Calculated properties

r²SCAN run on K3O(NO2) (No. 108), (100)-oriented surface, K-terminated, with O beneath, from the bulk band edges finished: valence band maximum below the vacuum level = 1.9 eV
HSE run on Cu2FeSnS4 (CFTS) (No. 121), (001)-oriented surface, terminated by half a plane of Cu, with 2 S beneath, from the bulk band edges finished: valence band maximum below the vacuum level = 5.5 eV
r²SCAN+rVV10 run on C13H10CdFNO5(011) slab (No. 2), H-terminated, with CH2 beneath, from the bulk band edges finished: valence band maximum below the vacuum level = 6.5 eV
r²SCAN+rVV10 run on Rb2PtS2(011) slab (No. 71), Rb-terminated, with S beneath, from the bulk band edges finished: valence band maximum below the vacuum level = 2.7 eV